Calculated properties

Within r²SCAN, the (132) face of Ti₈Al₇LiN₁₆ in P1̄ is found to have a work function of 2.83 eV.
Within r²SCAN, the (101̄4) face of CrTiC₂ in R3̄m is found to have a work function of 4.28 eV.
The (111) face of Ir₆Y₂B in Fm3̄m was studied in r²SCAN, where its work function equals 4.53 eV.
The (101̄4) face of Y₂PS in R3̄m was studied in r²SCAN, where its work function equals 2.68 eV.